First-principles data

* trigonal MnCo₃Ga₂ (P3̄m1, trigonal): PBEsol+DMFT maximum dynamically screened moment of a d shell in the paramagnetic state 3.369 μB, maximum equal-time d-shell moment 3.565 μB
* VCd3 (Pm-3m), -1.5% uniaxial strain along [110]: PBEsol+DMFT (remark: not the ground state) maximum dynamically screened moment of a d shell in the paramagnetic state 3.851 μB, maximum equal-time d-shell moment 3.997 μB
* Ni3Co4Ag (Cm): PBEsol+DMFT maximum dynamically screened moment of a d shell in the paramagnetic state 0.974 μB, maximum equal-time d-shell moment 1.667 μB, quasi-particle mass in units of the bare band mass 2.423
* tetragonal TiCoNi₂Ge₂ (P4mm, tetragonal): PBEsol+DMFT maximum dynamically screened moment of a d shell in the paramagnetic state 0.682 μB, maximum equal-time d-shell moment 1.629 μB, quasi-particle mass in units of the bare band mass 1.625
* triclinic MnTiF₆ (P1̄, triclinic): PBEsol+DMFT maximum dynamically screened moment of a d shell in the paramagnetic state 4.893 μB, maximum equal-time d-shell moment 4.904 μB
* trigonal K₂CaMnV₂O₈ (P3̄m1, trigonal): PBEsol+DMFT maximum dynamically screened moment of a d shell in the paramagnetic state 4.803 μB, maximum equal-time d-shell moment 4.824 μB
* monoclinic TiVPtS₆ (Cm, monoclinic): PBEsol+DMFT maximum dynamically screened moment of a d shell in the paramagnetic state 0.883 μB, maximum equal-time d-shell moment 1.909 μB, quasi-particle mass in units of the bare band mass 1.832
* orthorhombic Fe₅Pt₄Mn (Pmmm, orthorhombic): PBEsol+DMFT maximum dynamically screened moment of a d shell in the paramagnetic state 2.791 μB, maximum equal-time d-shell moment 3.208 μB
* TiAgSi2 (P4/nmm): PBEsol+DMFT maximum dynamically screened moment of a d shell in the paramagnetic state 0.102 μB, maximum equal-time d-shell moment 1.640 μB, quasi-particle mass in units of the bare band mass 1.102
* rhombohedral Pt₃Ni₄ (R3, rhombohedral): PBEsol+DMFT maximum dynamically screened moment of a d shell in the paramagnetic state 0.373 μB, maximum equal-time d-shell moment 1.060 μB, quasi-particle mass in units of the bare band mass 1.848
* Co2NiIn3 (I4/mmm), I4/mmm order with 56% unlike pairs: PBEsol+DMFT maximum dynamically screened moment of a d shell in the paramagnetic state 0.465 μB, maximum equal-time d-shell moment 1.417 μB, quasi-particle mass in units of the bare band mass 1.768
* orthorhombic CoPt₃Ti₃Al (C222, orthorhombic), cell parameters taken from CoAg₃Ti₃Al: PBEsol+DMFT maximum dynamically screened moment of a d shell in the paramagnetic state 0.214 μB, maximum equal-time d-shell moment 1.610 μB, quasi-particle mass in units of the bare band mass 1.232
* trigonal PbMnCdF₆ (P312, trigonal): PBEsol+DMFT maximum dynamically screened moment of a d shell in the paramagnetic state 4.913 μB, maximum equal-time d-shell moment 4.921 μB
* tetragonal Co₅CuAl₄ (P4/mmm, tetragonal): PBEsol+DMFT maximum dynamically screened moment of a d shell in the paramagnetic state 0.377 μB, maximum equal-time d-shell moment 1.426 μB, quasi-particle mass in units of the bare band mass 1.608
* hexagonal Mn5Ge3 (P63/mcm), +2.4% biaxial strain in the (0001) plane: PBEsol+DMFT maximum dynamically screened moment of a d shell in the paramagnetic state 3.022 μB, maximum equal-time d-shell moment 3.301 μB
* HfTa4Fe (C2/m): PBEsol+DMFT maximum dynamically screened moment of a d shell in the paramagnetic state 0.351 μB, maximum equal-time d-shell moment 1.818 μB, quasi-particle mass in units of the bare band mass 1.126
* LaCrO4 (I41/a): PBEsol+DMFT maximum dynamically screened moment of a d shell in the paramagnetic state 0.966 μB, maximum equal-time d-shell moment 1.806 μB, quasi-particle mass in units of the bare band mass 2.187
* RuPd3Ge2Si2 (P4mm), +0.75% biaxial strain in the (001) plane: PBEsol+DMFT maximum dynamically screened moment of a d shell in the paramagnetic state 0.370 μB, maximum equal-time d-shell moment 1.467 μB, quasi-particle mass in units of the bare band mass 1.575
* cubic TaRu₃ (Pm3̄m, cubic): PBEsol+DMFT maximum dynamically screened moment of a d shell in the paramagnetic state 0.130 μB, maximum equal-time d-shell moment 1.549 μB, quasi-particle mass in units of the bare band mass 1.196
* HTT La₂NiO₄, under uniaxial strain of +1.5% in the [001] direction: PBEsol+DMFT (remark: not the ground state) maximum dynamically screened moment of a d shell in the paramagnetic state 1.824 μB, maximum equal-time d-shell moment 1.879 μB
* monoclinic Zr₈Co₂N (C2/m, monoclinic): PBEsol+DMFT maximum dynamically screened moment of a d shell in the paramagnetic state 0.098 μB, maximum equal-time d-shell moment 1.441 μB, quasi-particle mass in units of the bare band mass 1.056
* PtCo2PdNi4 (Pmmm): PBEsol+DMFT maximum dynamically screened moment of a d shell in the paramagnetic state 1.499 μB, maximum equal-time d-shell moment 1.846 μB, quasi-particle mass in units of the bare band mass 3.151
* CoIr4Zn (P4/mmm): PBEsol+DMFT maximum dynamically screened moment of a d shell in the paramagnetic state 0.640 μB, maximum equal-time d-shell moment 1.581 μB, quasi-particle mass in units of the bare band mass 1.410
* tetragonal ScV₂Al₄ (I4/mmm, tetragonal), P = 8 GPa: PBEsol+DMFT maximum dynamically screened moment of a d shell in the paramagnetic state 0.262 μB, maximum equal-time d-shell moment 1.927 μB, quasi-particle mass in units of the bare band mass 1.248